Simulation summary

## Bi3SbSeTe5 (space group Cm)
PBE+D3(BJ) results
average volume per atom: 32.2 Å3/atom

## tetragonal FeZr2
LAK results
remark: doubtful: it includes the strain energy of another functional's geometry
formation energy: 0.30 eV/atom

## SnSi3 (space group P3m1), +0.8% biaxial strain in the (0001) plane
PBE results
lattice parameter a: 4.088 Å
lattice constant c: 6.711 Å
volumetric mass density: 3.471 g/cc
average nearest-neighbor distance ⟨d_NN⟩: 2.445 Å
shortest Si–neighbor distance in the first coordination shell: 2.378 Å
first-shell Si bond distance (max.): 2.630 Å

## monoclinic CuSbCl4 (space group C2/m)
PBE+D3(BJ) results
average volume per atom: 24.7 Å3/atom